First-principles data

Crystal  Symmetry  Theory  Result
Mn6Zn2CN  P4/mmm  r2SCAN  field gradient Vzz (Zn) 1.17 ×10²¹ V/m²; field gradient's asymmetry (Zn) 0.00; quadrupole coupling size (Zn) 3.45 MHz; highest NQR line (Zn) 1.03 MHz; field gradient Vzz (C) 0.07 ×10²¹ V/m²; field gradient's asymmetry (C) 0.00
cesium potassium bismuth oxide (CsK3Bi2O5)  Cm  HSE06  calculated least direct gap 4.21 eV; calculated band gap with spin-orbit coupling 3.80 eV; calculated least direct gap with spin-orbit coupling 4.08 eV